Simulation summary

According to r2SCAN with half a core hole, an O atom (neighbours In at 2.18 Å (which has 5 O), In at 2.26 Å (6 O), In at 2.28 Å (6 O), In at 2.32 Å (5 O); 2.53 Å from the defect) at an O vacancy (charge +2; the missing O was bonded to 4 In; nearest metals In at 2.3 Å, In at 2.4 Å, In at 2.6 Å, In at 2.7 Å and Ga at 3.3 Å) in non-crystalline In–Ga–Zn oxide with [In]:[Ga]:[Zn] = 3:2:1 (1 eV broadening, energies calibrated against the measured ZnO peak) (remark: not checked against measurements; a learned potential made the glass; the structure isn't a minimum in HSE06) has an O K-edge XANES peak height (absolute cross section, peak 1 of 3) of 1.06 Mb, an absolute height of the 2nd of 3 peaks in the oxygen K-edge absorption spectrum of 0.68 Mb and a photoabsorption cross-section σ at the 3rd of 3 O K-edge peaks of 0.94 Mb. At the r2SCAN with a full core hole level, an O atom (of a hydroxyl; neighbours Ga at 1.85 Å (which has 4 O), Zn at 2.00 Å (4 O), Zn at 2.32 Å (5 O); H at 1.002 Å; 1.0 Å from the defect) at interstitial H (charge +1; as a hydroxyl; nearest metals Zn at 2.2 Å, Ga at 2.5 Å, Zn at 2.5 Å, Zn at 2.9 Å and Ga at 3.0 Å) in non-crystalline Ga-Zn oxide of metal composition Ga:Zn = 1:2 (1 eV broadening, energies calibrated against the measured ZnO peak) (remark: not checked against measurements; a learned potential made the glass) shows a σ_peak of the O K-edge absorption (single peak) of 1.52 Mb.